Computed values

V_Mg–Hᵢ in periclase (MgO) (charge 0, spin 1/2, about C4v symmetry, nucleus: Mg with 6 O at 2.01 to 2.23 Å, 2.23 Å from the atom with the most spin) was studied in PBEsol on HSE06 geometries (remark: HSE06, which gave the structure, may spread the hole too far), where its e²qQ/h for ²⁵Mg equals 2.85 MHz and its ∫(ρ↑ − ρ↓) dV over the atom's Voronoi cell equals 0.005 electrons.